DFT results

With rev-vdW-DF2, we obtain for the reaction NbCp(CO)3* → Nb(CO)3* + (Cp)* on Si-terminated NbSi2(10-12) (remark: the saddle has no imaginary mode on a rigid slab; the surface itself rearranges; the barrier may be too low, as DFT didn't follow the whole path; the barrier may be far too high, as the path may not begin at the reactant's lowest pose; DFT didn't follow the whole path) a Nb-C distance in the transition state (breaking bond) of 3.29 Å, a net Bader charge on the adsorbate in the transition state of -1.93 e and a zero-point correction to the forward barrier of -0.10 eV.